{"formula": "trigonal Se(10-10) on top of tetragonal BaTiO3(110)", "xc": "r2SCAN+rVV10 with HSE06 band edges", "valence band offset of Se with respect to BaTiO3 [eV]": 1.48, "conduction band offset of Se with respect to BaTiO3 [eV]": -0.23}
{"formula": "tetragonal CuAlSe2(110) on top of tetragonal CuInS2(110), lattice match 2", "xc": "HSE06", "valence band offset of CuAlSe2 with respect to CuInS2 [eV]": 0.05}